Calculated properties

formula; case; method; remark; Hf 4f7/2 binding energy (referenced to the vacuum level of the adsorbate-free surface, calibrated to one measured line) [eV]
hydroxylated (001) surface of monoclinic HfO2 with 7.6 bridging OH groups per nm²; "surface Hf atom (bonded to 6 O; 1.5 Å below the adsorbate-free surface's top heavy atom) beside reacted Zr(NMe2)4 (turned into C8H26N4Zr (with H2 from the slab, on O)), surface concentration Γ = 0.95 nm⁻²"; r2SCAN ΔSCF on r2SCAN+rVV10 geometries; "its lab check passed, but had no case like this; its calibration, in a metal, may not carry over; other products may be lower; less sure for a transition metal in a compound"; 21.06